According to HSE06 ΔSCF on r²SCAN+rVV10 geometries, a surface Hf atom (bonded to 6 O, and to Cl of the adsorbate; 1.3 Å below the adsorbate-free surface's top heavy atom; one of 3 alike) beside reacted SOCl2 (split into ClOS (on Hf and O) and Cl (on Hf)) on bare (-111) surface of monoclinic HfO₂ (θ = 0.76 nm⁻²) (remark: its lab check passed, but had no case like this; its calibration, in a metal, may not carry over; other products may be lower; less sure for a transition metal in a compound) has an EB(Hf 4f7/2) (adsorbate-free surface E_vac = 0, calibrated to one experimental line) of 21.65 eV.